Calculations on WMn3B4 in Pm with DFT (r2SCAN) yield a saturation magnetisation μ_0M_s of 1.15 T and a spin polarization at the Fermi level of 9 %.
Calculations on ZrTiAu4 in P4/mmm with DFT (r2SCAN) yield a saturation magnetisation μ_0M_s of 0.037 T and a spin polarization at the Fermi level of 33 %.
Calculations on Hf$_2$ZrPd$_3$ in No. 123 with DFT (r2SCAN) yield a saturation magnetisation μ_0M_s of 0.052 T and a spin polarization at the Fermi level of 0.0 %.
Calculations on Pu(BF4)3 in P63/m with DFT (r2SCAN) yield a saturation magnetisation μ_0M_s of 0.28 T.
Calculations on orthorhombic UMoO4 (uranium molybdenum oxide) in Cmmm, No. 65 with r2SCAN+U yield a saturation magnetisation μ_0M_s of 0.57 T.
With r2SCAN+U+rVV10, we obtain for Na$_2$TlVCl$_6$ in No. 1 a saturation magnetisation μ_0M_s of 0.092 T.
Calculations on Y$_8$Mg$_2$In in No. 12 with DFT (r2SCAN) yield a saturation magnetisation μ_0M_s of 0.011 T and a spin polarization at the Fermi level of 11 %.
With DFT (r2SCAN), we obtain for Hf$_2$V$_3$Cr in No. 166 a saturation magnetisation μ_0M_s of 0.24 T and a spin polarization at the Fermi level of -30 %.
With DFT (r2SCAN), we obtain for Sr$_2$MgRhO$_5$ in No. 36 a saturation magnetisation μ_0M_s of 0.10 T.
Calculations on CsBe$_2$MoF$_8$ in No. 148 with r2SCAN+U yield a saturation magnetisation μ_0M_s of 0.19 T.
Calculations on NbFeCo$_2$ in No. 123 with DFT (r2SCAN) yield a saturation magnetisation μ_0M_s of 1.42 T and a spin polarization at the Fermi level of 2 %.
Calculations on NaBaFeH$_6$ in No. 216 with DFT (r2SCAN) yield a saturation magnetisation μ_0M_s of 0.10 T.